With GW (G₀W₀@PBEsol), we obtain for K3Sb (P63/mmc) a calculated band gap of 0.75 eV. When it is measured, the band gap is 1.1 eV (α).